formula & symmetry & theory & net magnetization [μB/atom] \\
\hline
Co2AuNi5 & I4/mmm, #139 & BEEF-vdW & 0.8 \\